Calculated properties

When MoSb [P4/nmm] is calculated with r2SCAN+rVV10, the reflectance trough wavelength is 520 nm and the R$_{min}$ at the reflectivity dip is 53 %. We ran r²SCAN on ScPt$_2$Au [I$\bar{4}$m2] and found that its reflectance trough wavelength is 630 nm and its R$_{min}$ at the reflectivity dip is 48 %.